Simulation summary

formula	symmetry	method	result
tetragonal KRb3Sr4Bi4	I4mm	HSE06	highest Gamma-point phonon wavenumber of the calculated cell 144.4 1/cm; mixing energy relative to RbSrBi and KSrBi in the P4/nmm structure 0.750 meV per atom
RbCaH2F	P4/mmm	PET-MAD-S 1.6+D3(BJ) (machine-learned potential)	V/N 17.7 Å³/atom